First-principles data

## Ta3S5Te, 2D sheet, in-plane strain: +1%, biaxial
DFT (PBE) results
remark: doubtful
mean density of states in a window of roughly ±0.2 eV centred on E_F: 0.329 states/eV per atom

## NiAgSi4 [P4/mmm]
DFT (PBEsol) results
V/N: 15 Å³/atom

## Co2GeSi [P21], uniaxial strain ε = +1.2% along [001]
PET-MAD-S 1.6+D3(BJ) (machine-learned potential) results
E_strained − E_unstrained: 1.248 meV/atom
uniaxial stress (+ tensile, − compressive): 2.921 GPa

## CuPt-ordered InGaSb2, biaxially strained by +2.4% in the (0001) plane
PBE+D3 results
E_strained − E_unstrained: 10.54 meV/atom
average in-plane stress (σ_xx + σ_yy)/2 (tensile > 0): 2.035 GPa